Calculated properties

I-42d AgInTe2(001)/P21/c ZrO2(11-1) stack | r²SCAN+rVV10 with HSE06 band edges | hole barrier from AgInTe2 into ZrO2 2.82 eV | electron barrier from ZrO2 into AgInTe2 -1.59 eV